HSE06 on r2SCAN geometries gives an H atom (neighbours Zn at 1.76 Å (which has 3 O), Zn at 1.79 Å (4 O); nearest O at 2.83 and 2.84 Å) at an O vacancy holding one H (charge +1; as H on metal; the missing O was bonded to 2 In and 2 Zn; nearest metals Zn at 1.7 Å, Zn at 1.8 Å, In at 2.5 Å, In at 2.7 Å and Zn at 3.6 Å) in a-In–Ga–Zn–O with cation ratio In:Ga:Zn = 3:1:1 (remark: such values missed their lab check, which had only other elements; a learned potential made the glass) a C_Q(²H) of 0.052 MHz and an electric field gradient asymmetry parameter of 0.31.
HSE06 on r2SCAN geometries predicts that an H atom (neighbours In at 1.74 Å (which has 4 O); nearest O at 2.71 and 2.75 Å) at an O vacancy with one H 2.5 Å away (charge -1; as H on metal; the missing O was bonded to 3 In and 1 Ga; the metals nearest to the vacant site are Ga at 1.6 Å, In at 2.1 Å, In at 2.2 Å, In at 2.4 Å and In at 3.6 Å) in amorphous In-Ga-Zn oxide (In:Ga:Zn = 10:1:1) (remark: such values missed their lab check, which had only other elements; a learned potential made the glass; the structure isn't a minimum in HSE06; metals trap two of the electrons, and in HSE06 such forms are almost never as stable as charge +1) has a C_Q(²H) of 0.057 MHz and an electric field gradient asymmetry parameter of 0.02.
LAK on r2SCAN geometries gives an H atom (neighbours Ga at 1.67 Å (which has 3 O), Ga at 1.68 Å (3 O); nearest O at 2.62 and 2.64 Å) at an O vacancy holding one H (charge -1; as H on metal; the missing O was bonded to 2 In and 2 Ga; nearest metals Ga at 1.7 Å, Ga at 1.9 Å, In at 2.9 Å, In at 3.4 Å and In at 3.4 Å) in amorphous In-Ga-Zn oxide (In:Ga:Zn = 3:2:1) (remark: such values missed their lab check, which had only other elements; a learned potential made the glass; it may ionize in a larger cell; metals trap two of the electrons, and in HSE06 such forms are almost never as stable as charge +1; includes a lasting rearrangement of the glass) a C_Q(²H) of 0.070 MHz and an electric field gradient asymmetry parameter of 0.54.
LAK on r2SCAN geometries gives an H atom (neighbours Ga at 1.65 Å (which has 3 O), In at 2.07 Å (5 O); nearest O at 2.84 and 2.84 Å) at interstitial H (charge -1; as H on metal; nearest metals Ga at 1.7 Å, In at 2.1 Å, Zn at 3.5 Å, Ga at 3.6 Å and Ga at 3.8 Å) in a-In–Ga–Zn–O with cation ratio In:Ga:Zn = 1:2:1 (remark: such values missed their lab check, which had only other elements; a learned potential made the glass; usually not the lowest form at this charge; includes a lasting rearrangement of the glass) a C_Q(²H) of 0.085 MHz and an electric field gradient asymmetry parameter of 0.02.
r2SCAN predicts that an H atom (neighbours Zn at 1.61 Å (which has 3 O), Zn at 1.76 Å (3 O); nearest O at 2.71 and 2.79 Å) at an O vacancy holding two H (charge 0; as two H on metals; the missing O was bonded to 1 In and 2 Zn; nearest metals Zn at 1.9 Å, In at 2.1 Å, Zn at 2.1 Å, Zn at 2.8 Å and Zn at 3.0 Å) in a-In–Ga–Zn–O with cation ratio In:Ga:Zn = 5:1:6 (remark: such values missed their lab check, which had only other elements; a learned potential made the glass; includes a lasting rearrangement of the glass) has a C_Q(²H) of 0.084 MHz and an electric field gradient asymmetry parameter of 0.08.
HSE06 on r2SCAN geometries predicts that an H atom (neighbours In at 1.96 Å (which has 5 O), In at 2.00 Å (5 O); nearest O at 2.66 and 2.67 Å) at an O vacancy holding two H (charge +2; as one H on metal and a hydroxyl; the missing O was bonded to 4 In; nearest metals In at 2.1 Å, In at 2.1 Å, In at 2.4 Å, In at 2.6 Å and In at 3.5 Å) in amorphous In$_2$O$_3$ (remark: such values missed their lab check, which had only other elements; a learned potential made the glass) has a C_Q(²H) of 0.031 MHz and an electric field gradient asymmetry parameter of 0.87.
HSE06 on r2SCAN geometries gives an H atom (neighbours Ga at 1.60 Å (which has 3 O), Zn at 1.97 Å (3 O); nearest O at 2.71 and 2.74 Å) at an O vacancy holding two H (charge 0; as two H on metals; the missing O was bonded to 2 Ga and 1 Zn; nearest metals Ga at 2.0 Å, Zn at 2.0 Å, Ga at 2.3 Å, Ga at 3.2 Å and Ga at 3.2 Å) in amorphous oxide of Ga and Zn in the atomic ratio 2:1 (remark: such values missed their lab check, which had only other elements; a learned potential made the glass) a C_Q(²H) of 0.084 MHz and an electric field gradient asymmetry parameter of 0.07.
LAK on r2SCAN geometries predicts that an H atom (neighbours In at 1.96 Å (which has 6 O), In at 2.00 Å (5 O); nearest O at 2.65 and 2.67 Å) at interstitial H (charge -1; as H on metal; nearest metals In at 2.0 Å, In at 2.0 Å, Ga at 3.0 Å, Ga at 3.2 Å and In at 3.5 Å) in amorphous oxide of In and Ga in the atomic ratio 2:1 (remark: such values missed their lab check, which had only other elements; a learned potential made the glass; usually not the lowest form at this charge; includes a lasting rearrangement of the glass) has a C_Q(²H) of 0.036 MHz and an electric field gradient asymmetry parameter of 0.54.
HSE06 on r2SCAN geometries gives an H atom (of a hydroxyl; nearest O at 1.011 and 1.63 Å; its O has Zn at 1.95 Å (which has 4 O), Zn at 2.07 Å (4 O), Zn at 2.17 Å (4 O)) at interstitial H (charge +1; as a hydroxyl; nearest metals Zn at 2.3 Å, Zn at 2.4 Å, Zn at 2.8 Å, Zn at 2.8 Å and Zn at 2.8 Å) in amorphous In-Zn oxide (In:Zn = 1:5) (remark: such values missed their lab check, which had only other elements; a learned potential made the glass) a C_Q(²H) of 0.169 MHz and an electric field gradient asymmetry parameter of 0.10.
r2SCAN predicts that an H atom (of a hydroxyl; nearest O at 0.975 and 2.40 Å; its O has Ga at 1.93 Å (which has 4 O), Ga at 1.98 Å (4 O)) at interstitial H (charge +1; as a hydroxyl; nearest metals Ga at 2.4 Å, Ga at 2.5 Å, Zn at 2.8 Å, In at 3.4 Å and Zn at 3.5 Å) in a-In–Ga–Zn–O with cation ratio In:Ga:Zn = 1:3:6 (remark: such values missed their lab check, which had only other elements; a learned potential made the glass) has a C_Q(²H) of 0.270 MHz and an electric field gradient asymmetry parameter of 0.08.
HSE06 on r2SCAN geometries predicts that an H atom (neighbours Ga at 1.62 Å (which has 3 O), Zn at 1.89 Å (3 O); nearest O at 2.74 and 2.78 Å) at an O vacancy holding one H (charge +1; as H on metal; the missing O was bonded to 2 Ga and 1 Zn; nearest metals Ga at 1.7 Å, Zn at 2.0 Å, Ga at 2.9 Å, Zn at 3.1 Å and Ga at 3.4 Å) in amorphous oxide of Ga and Zn in the atomic ratio 1:5 (remark: such values missed their lab check, which had only other elements; a learned potential made the glass) has a C_Q(²H) of 0.063 MHz and an electric field gradient asymmetry parameter of 0.34.
LAK on r2SCAN geometries predicts that an H atom (neighbours Ga at 1.58 Å (which has 3 O), Ga at 2.11 Å (4 O); nearest O at 2.52 and 2.59 Å) at an O vacancy holding one H (charge +1; as H on metal; the missing O was bonded to 2 Ga and 1 Zn; nearest metals Ga at 1.7 Å, Ga at 2.2 Å, Zn at 2.7 Å, Ga at 2.9 Å and Ga at 3.5 Å) in amorphous In-Ga-Zn oxide (In:Ga:Zn = 1:4:1) (remark: such values missed their lab check, which had only other elements; a learned potential made the glass) has a C_Q(²H) of 0.083 MHz and an electric field gradient asymmetry parameter of 0.08.
LAK on r2SCAN geometries gives an H atom (of a hydroxyl; nearest O at 1.011 and 1.53 Å; its O has Ga at 1.88 Å (which has 4 O), Ga at 1.95 Å (5 O)) at interstitial H (charge +1; as a hydroxyl; nearest metals Ga at 2.3 Å, Ga at 2.5 Å, Ga at 2.5 Å, Ga at 2.9 Å and Zn at 3.0 Å) in a-In–Ga–Zn–O with cation ratio In:Ga:Zn = 2:3:1 (remark: such values missed their lab check, which had only other elements; a learned potential made the glass; includes a lasting rearrangement of the glass) a C_Q(²H) of 0.163 MHz and an electric field gradient asymmetry parameter of 0.16.
LAK on r2SCAN geometries gives an H atom (of a hydroxyl; nearest O at 1.027 and 1.45 Å; its O has Zn at 1.91 Å (which has 4 O), Zn at 2.03 Å (4 O), Zn at 2.19 Å (5 O)) at interstitial H (charge -1; as a hydroxyl; nearest metals Zn at 2.2 Å, Zn at 2.4 Å, Zn at 2.5 Å, Zn at 2.6 Å and Zn at 2.7 Å) in amorphous Ga-Zn oxide (Ga:Zn = 1:2) (remark: such values missed their lab check, which had only other elements; a learned potential made the glass; metals trap two of the electrons, and in HSE06 such forms are almost never as stable as charge +1; includes a lasting rearrangement of the glass) a C_Q(²H) of 0.128 MHz and an electric field gradient asymmetry parameter of 0.18.
LAK on r2SCAN geometries predicts that an H atom (neighbours Ga at 1.65 Å (which has 3 O), Zn at 1.84 Å (3 O); nearest O at 2.63 and 2.71 Å) at an O vacancy holding one H (charge -1; as H on metal; the missing O was bonded to 2 Ga and 2 Zn; nearest metals Ga at 1.7 Å, Zn at 2.1 Å, Ga at 2.3 Å, Zn at 2.4 Å and Zn at 2.8 Å) in amorphous oxide of Ga and Zn in the atomic ratio 1:1 (remark: such values missed their lab check, which had only other elements; a learned potential made the glass; it may ionize in a larger cell; metals trap two of the electrons) has a C_Q(²H) of 0.066 MHz and an electric field gradient asymmetry parameter of 0.31.
HSE06 on r2SCAN geometries predicts that an H atom (of a hydroxyl; nearest O at 1.089 and 1.32 Å; its O has Ga at 1.82 Å (which has 4 O), Ga at 1.85 Å (4 O)) at an O vacancy with two H 2.7 and 4.2 Å away (charge +2; as one H on metal and a hydroxyl; the missing O was bonded to 3 Ga; the metals nearest to the vacant site are Ga at 2.0 Å, Ga at 2.1 Å, Ga at 2.4 Å, Ga at 2.8 Å and Ga at 3.4 Å) in amorphous oxide of Ga and Zn in the atomic ratio 5:1 (remark: such values missed their lab check, which had only other elements; a learned potential made the glass) has a C_Q(²H) of 0.072 MHz and an electric field gradient asymmetry parameter of 0.34.
LAK on r2SCAN geometries gives an H atom (of a hydroxyl; nearest O at 0.974 and 2.16 Å; its O has Zn at 1.96 Å (which has 5 O), Zn at 2.03 Å (4 O), In at 2.56 Å (4 O)) at interstitial H (charge -1; as a hydroxyl; nearest metals Zn at 2.4 Å, Zn at 2.4 Å, Zn at 2.4 Å, Ga at 2.6 Å and In at 2.7 Å) in amorphous In-Ga-Zn oxide (In:Ga:Zn = 1:3:2) (remark: such values missed their lab check, which had only other elements; a learned potential made the glass; metals trap two of the electrons, and in HSE06 such forms are almost never as stable as charge +1; includes a lasting rearrangement of the glass) a C_Q(²H) of 0.265 MHz and an electric field gradient asymmetry parameter of 0.03.
HSE06 on r2SCAN geometries gives an H atom (neighbours Ga at 1.69 Å (which has 4 O), In at 1.98 Å (4 O); nearest O at 2.40 and 2.48 Å) at an O vacancy holding one H (charge -1; as H on metal; the missing O was bonded to 1 In, 1 Ga and 1 Zn; nearest metals Ga at 1.7 Å, Zn at 1.7 Å, In at 2.4 Å, Ga at 2.6 Å and In at 2.9 Å) in amorphous InGaZnO4 (remark: such values missed their lab check, which had only other elements; a learned potential made the glass; it may ionize in a larger cell; metals trap two of the electrons, and in HSE06 such forms are almost never as stable as charge +1) a C_Q(²H) of 0.075 MHz and an electric field gradient asymmetry parameter of 0.16.
HSE06 on r2SCAN geometries gives an H atom (of a hydroxyl; nearest O at 1.039 and 1.48 Å; its O has Zn at 2.06 Å (which has 4 O), In at 2.08 Å (5 O), Zn at 2.26 Å (5 O)) at an O vacancy holding two H (charge +2; as one H on metal and a hydroxyl; the missing O was bonded to 3 In and 1 Zn; nearest metals In at 2.0 Å, Zn at 2.3 Å, In at 2.4 Å, In at 2.8 Å and Zn at 2.8 Å) in a-In–Ga–Zn–O with cation ratio In:Ga:Zn = 2:1:3 (remark: such values missed their lab check, which had only other elements; a learned potential made the glass) a C_Q(²H) of 0.119 MHz and an electric field gradient asymmetry parameter of 0.14.
r2SCAN predicts that an H atom (neighbours Ga at 1.57 Å (which has 3 O); nearest O at 2.66 and 2.69 Å) at an O vacancy holding one H (charge +1; as H on metal; the missing O was bonded to 1 In and 2 Ga; nearest metals Ga at 1.9 Å, In at 2.3 Å, Ga at 2.8 Å, In at 3.5 Å and In at 3.6 Å) in amorphous oxide of In and Ga in the atomic ratio 1:1 (remark: such values missed their lab check, which had only other elements; a learned potential made the glass) has a C_Q(²H) of 0.078 MHz and an electric field gradient asymmetry parameter of 0.05.
r2SCAN predicts that an H atom (of a hydroxyl; nearest O at 1.000 and 1.56 Å; its O has In at 2.14 Å (which has 5 O), In at 2.15 Å (6 O)) at interstitial H (charge -1; as a hydroxyl; nearest metals In at 2.6 Å, In at 2.7 Å, In at 2.7 Å, In at 3.0 Å and In at 3.1 Å) in amorphous In-Zn oxide (In:Zn = 5:1) (remark: such values missed their lab check, which had only other elements; a learned potential made the glass; it may ionize in a larger cell; metals trap two of the electrons, and in HSE06 such forms are almost never as stable as charge +1; includes a lasting rearrangement of the glass) has a C_Q(²H) of 0.188 MHz and an electric field gradient asymmetry parameter of 0.09.
LAK on r2SCAN geometries gives an H atom (neighbours Ga at 1.60 Å (which has 3 O), Zn at 1.84 Å (4 O); nearest O at 2.45 and 2.48 Å) at interstitial H (charge -1; as H on metal; nearest metals Ga at 1.6 Å, Zn at 1.8 Å, In at 2.5 Å, Zn at 2.7 Å and Ga at 3.1 Å) in a-In–Ga–Zn–O with cation ratio In:Ga:Zn = 4:1:1 (remark: such values missed their lab check, which had only other elements; a learned potential made the glass; usually not the lowest form at this charge; includes a lasting rearrangement of the glass) a C_Q(²H) of 0.082 MHz and an electric field gradient asymmetry parameter of 0.23.
r2SCAN gives an H atom (neighbours In at 1.86 Å (which has 5 O), In at 1.89 Å (5 O); nearest O at 2.26 and 2.58 Å) at an O vacancy with one H 3.2 Å away (charge -1; as H on metal; the missing O was bonded to 4 In; the metals nearest to the vacant site are In at 1.8 Å, In at 1.8 Å, In at 2.4 Å, In at 3.8 Å and In at 3.8 Å) in amorphous oxide of In and Ga in the atomic ratio 3:1 (remark: such values missed their lab check, which had only other elements; a learned potential made the glass; metals trap two of the electrons, and in HSE06 such forms are almost never as stable as charge +1) a C_Q(²H) of 0.048 MHz and an electric field gradient asymmetry parameter of 0.41.
HSE06 on r2SCAN geometries gives an H atom (neighbours Zn at 1.64 Å (which has 3 O), Zn at 1.75 Å (3 O); nearest O at 2.58 and 2.74 Å) at interstitial H (charge -1; as H on metal; nearest metals Zn at 1.6 Å, Zn at 1.8 Å, Zn at 2.9 Å, In at 2.9 Å and In at 3.1 Å) in amorphous oxide of In and Zn in the atomic ratio 2:1 (remark: such values missed their lab check, which had only other elements; a learned potential made the glass; usually not the lowest form at this charge) a C_Q(²H) of 0.068 MHz and an electric field gradient asymmetry parameter of 0.27.
r2SCAN gives an H atom (of a hydroxyl; nearest O at 1.001 and 1.60 Å; its O has Zn at 2.01 Å (which has 3 O), In at 2.17 Å (5 O)) at an O vacancy holding two H (charge +2; as one H on metal and a hydroxyl; the missing O was bonded to 3 In and 1 Zn; nearest metals Zn at 1.8 Å, In at 2.2 Å, In at 2.3 Å, In at 2.8 Å and In at 3.0 Å) in amorphous oxide of In and Zn in the atomic ratio 1:1 (remark: such values missed their lab check, which had only other elements; a learned potential made the glass) a C_Q(²H) of 0.189 MHz and an electric field gradient asymmetry parameter of 0.07.
HSE06 on r2SCAN geometries gives an H atom (of a hydroxyl; nearest O at 1.003 and 1.67 Å; its O has Ga at 1.93 Å (which has 4 O), In at 2.28 Å (7 O)) at interstitial H (charge -1; as a hydroxyl; nearest metals Ga at 2.4 Å, In at 2.6 Å, Ga at 2.7 Å, Ga at 2.8 Å and Ga at 3.1 Å) in amorphous oxide of In and Ga in the atomic ratio 1:2 (remark: such values missed their lab check, which had only other elements; a learned potential made the glass; metals trap two of the electrons, and in HSE06 such forms are almost never as stable as charge +1; includes a lasting rearrangement of the glass) a C_Q(²H) of 0.187 MHz and an electric field gradient asymmetry parameter of 0.05.
LAK on r2SCAN geometries gives an H atom (neighbours In at 1.84 Å (which has 5 O), Ga at 1.89 Å (5 O); nearest O at 2.35 and 2.48 Å) at interstitial H (charge -1; as H on metal; nearest metals In at 1.8 Å, Ga at 1.9 Å, Ga at 2.7 Å, Ga at 3.2 Å and In at 3.2 Å) in a-In–Ga–Zn–O with cation ratio In:Ga:Zn = 2:1:1 (remark: such values missed their lab check, which had only other elements; a learned potential made the glass; the structure isn't a minimum in HSE06; usually not the lowest form at this charge; includes a lasting rearrangement of the glass) a C_Q(²H) of 0.061 MHz and an electric field gradient asymmetry parameter of 0.23.
HSE06 on r2SCAN geometries gives an H atom (neighbours Zn at 1.75 Å (which has 4 O), In at 2.02 Å (5 O), In at 2.11 Å (4 O); nearest O at 2.53 and 2.64 Å) at interstitial H (charge -1; as H on metal; nearest metals Zn at 1.8 Å, In at 2.0 Å, In at 2.1 Å, Zn at 2.9 Å and Zn at 2.9 Å) in amorphous oxide of In and Zn in the atomic ratio 1:2 (remark: such values missed their lab check, which had only other elements; a learned potential made the glass; usually not the lowest form at this charge; includes a lasting rearrangement of the glass) a C_Q(²H) of -0.037 MHz and an electric field gradient asymmetry parameter of 0.34.